Calculated properties

harmonic transition-state theory on optB88-vdW//rev-vdW-DF2 run on splitting of surface-bound SiHCl3 into adsorbed SiCl3 and one hydrogen adatom on the silicon-terminated (110) face of Mo3Si precovered with 14.8 fluorine atoms per square nanometer, 1.35 nm² of surface per periodic cell (remark: the same calculation in rev-vdW-DF2 missed its lab check on clean surfaces' barriers; the layer has a lower arrangement that the search missed; the surface itself rearranges; counts from the reactant's rearranged layer; the top may be too high, as its layer is in a higher form than the reactant's; may include a further rebuilding of the surface; the barrier may be too low, as DFT didn't follow the whole path) finished: log₁₀ of the reaction probability per gas-surface collision at 300 °C, without blocking by the layer = -14.1
harmonic transition-state theory on RPBE//rev-vdW-DF2 run on the reaction CO2* → CO* + O* on Ni/Si-terminated NiSi(111) precovered with 8.6 CO per nm², 1.16 nm² cell (remark: any barrier to entering the layer is left out) finished: log₁₀ of the reaction probability per gas-surface collision at 300 °C, without blocking by the layer = -12.2
harmonic transition-state theory on optB88-vdW//rev-vdW-DF2 run on CO* elimination from Rh(acac)(CO)2* to Rh(acac)(CO)* on Rh(111) precovered by 11.4 Al per nm², 1.57 nm² cell, acac: acetylacetonate (remark: the same calculation in rev-vdW-DF2 missed its lab check on clean surfaces' barriers; the layer has a lower arrangement that the search missed; the surface itself rearranges; the search may have missed a lower arrangement of the layer; may be too fast, as any rise to the separated fragments isn't counted) finished: log10 of the reaction probability per incident gas molecule at 300 °C = 0.0
harmonic transition-state theory on optB88-vdW//rev-vdW-DF2 run on SiH3N(CH3)2* dissociating to SiH2N(CH3)2* + H* on Co/Si-terminated CoSi(100) at 0.6 iPr-dad/nm², 1.56 nm² cell, iPr-dad: 1,4-diisopropyl-1,4-diazabutadiene (remark: the same calculation in rev-vdW-DF2 missed its lab check on clean surfaces' barriers; may be too fast, as any rise to the separated fragments isn't counted) finished: log₁₀ of the reaction probability per gas-surface collision at 300 °C, without blocking by the layer = 0.0